Simulation summary

When (CH3)2AsH bound to a mixed Si–Ge dimer on the silicon (100) surface at an applied strain of −2% is calculated with PySCF (PBE0-D3), the binding energy of the undissociated molecule is 1.56 eV, the H-shift barrier is 0.649 eV, the dissociated-state binding energy E_b is 2.68 eV and the exothermicity −ΔE of adsorbate dissociation is 1.11 eV.

When CH3SeH on a Sn–Ge dimer of Si(100) at −3% strain is calculated with PySCF (PBE-D3), the binding energy of the undissociated molecule is 0.703 eV, the H-shift barrier is 0.235 eV, the dissociated-state binding energy E_b is 1.84 eV and the exothermicity −ΔE of adsorbate dissociation is 1.14 eV.